DFT results

freestanding (001)-oriented HfO2 thin film 2 cation layers thick, cut from the ferroelectric orthorhombic Pca2_1 phase, pristine surfaces, polar along [001], lateral lattice parameters relaxed, initial cell areas, faces identified by the initial polarization; r2SCAN+rVV10 (remark: not checked against measurements; the film left that phase as it relaxed, and what it became depends on the search; the k-mesh can miss a band edge); ionization potential (IP) on the positive-polarization side 8.75 eV; IP (P⁻ surface) 8.75 eV; electron affinity χ of the positively poled surface 3.15 eV; Eea (negatively polarised face) 3.15 eV; calculated electronic band gap (counting any surface states) 5.61 eV